Simulation summary

| Formula | Space group | Method | Formation energy [eV/atom] |
|---|---|---|---|
| Al6C3P2 | R-3m | DFT-PBE | -0.16 |